## lithium hexafluorosilicate (Li₂SiF₆) [P321]
r²SCAN+D3(BJ) results
remark: doubtful
hole effective mass mh* harmonically averaged over directions: 4.546 mₑ

## AlGeLiO₆Si [P2]
HLE16 results
hole effective mass mh* harmonically averaged over directions: 3.116 mₑ